At the r2SCAN meta-GGA level, Zn substituting for In (site 2 of 3) in In5AlAs4P2 (Pmm2) (1 in 10) shows a theoretical widest gap in the density of states around EF of 0.670 eV and a theoretical HOMO-LUMO energy gap ΔEHL of 0.000 eV.
At the DFT (PBE) level, monoclinic WMoSe3Te (C2/m) (remark: doubtful: it includes the strain energy of another functional's geometry) shows a formation enthalpy of -0.44 eV atom⁻¹.
At the DFT (PBEsol) level, the (010) surface of VNbO4 (P21/c) (4.7 Å film) shows an average nearest-neighbour interatomic distance of 1.851 angstrom, a distance between the top and bottom atomic planes of the slab of 4.456 angstrom and a smallest interatomic separation of 1.833 angstrom.
According to r2SCAN meta-GGA, cubic Nb6SnPb (Pm-3) has a Γ-point frequency of the computational cell's topmost phonon branch of 197.1 cm⁻¹ and an energy of mixing ΔE_mix (reference states: Nb3Sn and Nb3Pb, both in space group Pm-3n) of -1.455 meV atom⁻¹.
According to MACE-MPA-0 (machine-learned potential), Ni2GeSi (P21) has an average volume per atom of 12.1 Å³/atom.
At the HSEsol level, a neutral Cr vacancy (4-fold site) in Cr2F5 (C2/c) (28-atom cell) (remark: doubtful) shows a theoretical widest gap in the density of states around EF of 2.106 eV.
At the PBE+D3(BJ) level, a neutral K-on-Mg antisite in RbKMg2F6 (P4/mmm) (30-atom cell, from the pure elements) (remark: doubtful: it includes the strain energy of another functional's geometry) shows a formation energy E_f of 7.73 eV.
At the DFT (PBE) level, the tetragonal SnSi2Ge3 (1 0 0) surface (I-4m2) (H-terminated 8.1 Å slab) shows an E_vac − E_VBM of 4.37 eV.
At the PET-OMAD-S+D3(BJ) (machine-learned potential) level, the chalcopyrite CuAlS2 (1 1 0) surface (film thickness 5.7 Å) shows a γ_surf of 0.86 J m⁻².
According to PBE+D3(BJ), a sheet of monoclinic ordered HfS0.5Se1.5 (C2/m) (number of layers: 1) has a formation enthalpy of -1.31 eV atom⁻¹.
According to DFT (PBE), tin incorporated on the scandium sublattice in thortveitite (Sc2Si2O7) (C2/m) (1 out of 10) has a net spin magnetic moment per cell of 1 Bohr magnetons and a maximum site-projected spin moment of 0.174 Bohr magnetons.
According to DFT (PBE), a neutral Zr vacancy in ZrTi2N3 (I4/mmm) (30-atom cell) has a density of states within about 0.4 eV of the Fermi energy of 0.352 states/eV per atom.
According to DFT-LDA, the (11-20) surface of Al2GaP2As (P3m1) (7.9 Å film) (remark: doubtful: it includes the strain energy of another functional's geometry) has a γ_surf of 0.99 J m⁻².
At the DFT (PBEsol) level, the (100) surface of CaRuO3 (Pnma) (11.1 Å film) shows a γ_surf of 1.39 J m⁻².
At the SevenNet-l3i5 (machine-learned potential) level, the (10-10) surface of Lu (P63/mmc) (18.2 Å film) shows a γ_surf of 0.72 J m⁻².
According to DFT (PBE), a neutral Sn interstitial in SnC (P63mc) (36-atom cell, Sn-rich) has a formation energy E_f of 7.60 eV.
According to DFT (PBE), niobium incorporated on the tungsten sublattice (site 3 of 3) in tetragonal ordered W0.75Mo0.25O3 (P4) (1 out of 6) has a theoretical widest gap in the density of states around EF of 0.245 eV and a theoretical HOMO-LUMO energy gap ΔEHL of 0.000 eV.
At the rSCAN level, the tetragonal NbP (1 1 0) surface (I41md) (film thickness 3.5 Å) (remark: doubtful: it includes the strain energy of another functional's geometry) shows a γ_surf of 2.20 J m⁻².
According to r2SCAN meta-GGA, bismuth incorporated on the magnesium sublattice (next to 4 S) in orthorhombic Cd2Mg2S3Se (Pmm2) (x_Bi = 25%) has a maximum site-projected spin moment of 0.354 Bohr magnetons.
According to DFT (PBEsol), phosphorus incorporated on the sulfur sublattice (site 2 of 3) in trigonal CdZn5S3Se3 (P3m1) (1 out of 9) (remark: doubtful) has a net spin magnetic moment per cell of 0.454 Bohr magnetons and a maximum site-projected spin moment of 0.039 Bohr magnetons.
According to DFT (PBE), vanadium incorporated on the tungsten sublattice in tetragonal WSi2 (1-in-9 doping, with +2% equibiaxial strain parallel to (001)) (remark: doubtful: it includes the strain energy of another functional's geometry) has a substitution energy of -0.30 eV.
According to DFT (PBE), neutral interstitial titanium in trigonal TiSiC2 (P3m1) (36 atoms per supercell, pure elements as reference) (remark: doubtful: it includes the strain energy of another functional's geometry) has a formation energy E_f of 2.53 eV.
According to DFT-LDA, the wurtzite GaSb (11-20) surface (film thickness 10.8 Å) has an E_vac − E_VBM of 4.88 eV. Experimentally, GaSb (F-43m) has an ionisation energy of 4.91 eV.
According to r2SCAN meta-GGA, lead incorporated on the aluminum sublattice in cubic ordered Al0.25In0.75N (P-43m) (1 out of 4) has a unit cell dimension a of 4.898 angstrom, a ⟨d⟩ from the doped site to its 4 NNs of 2.244 angstrom and a change in cell volume per atom of 3.871 %.